Calculated properties

1. m-ZrO2, tantalum–hydrogen defect pair (Ta_Zr–H_i), charge +1, spin 1/2, about C1 symmetry, nucleus: Zr with 7 O at 2.05 to 2.26 Å, 3.54 Å from the atom with the most spin: DD-PBE0 on HSE06 geometries (remark: hardly checked against measurements for such a metal; this charge is never the stable one; the isotropic part is numerically unsure by about 3 MHz; the isotropic part lacks core polarization) isotropic component of the ⁹¹Zr hyperfine tensor -6.52 MHz